Calculated properties

product complex of the gas-phase ligand exchange MoOCl3 + Al(N(CH3)2)3 → MoO(N(CH3)2)Cl2 + Al(N(CH3)2)2Cl, multiplicity = 2 / ωB97X-D3(BJ) / scissile Mo–Cl bond distance 4.71 angstrom / Mayer bond order (MBO) of the Mo–Cl bond cleaved during the reaction 0.00 / scissile Al–N bond distance 1.93 angstrom / Mayer bond order (MBO) of the Al–N bond cleaved during the reaction 0.61 / Mo–N distance (bond formed in the reaction) 2.15 angstrom / Mayer bond order for the molybdenum–nitrogen bond established in the course of the reaction 0.61
pre-reaction complex of the gas-phase ligand exchange Mo(CH₃)Cl₃ + Al(CH₃)₃ → Mo(CH₃)₂Cl₂ + Al(CH₃)₂Cl, spin multiplicity 3 / ωB97X-D3(BJ) / scissile Mo–Cl bond distance 2.31 angstrom / Mayer bond order (MBO) of the Mo–Cl bond cleaved during the reaction 0.84 / scissile Al–C bond distance 2.01 angstrom / Mayer bond order (MBO) of the Al–C bond cleaved during the reaction 0.81 / Mo–C distance (bond formed in the reaction) 2.63 angstrom / Mayer bond order for the molybdenum–carbon bond established in the course of the reaction 0.28